Compound, Space group, Method, "ε″ (interband, 0.5 eV)", "ε″ (interband, 0.75 eV)", "ε″ (interband, 1 eV)", "ε″ (interband, 1.25 eV)", "ε″ (interband, 1.5 eV)", "ε″ (interband, 2 eV)"
monoclinic Au3LaGe, Cm, DFT (r2SCAN), 31, 35, 33, 37, 34, 14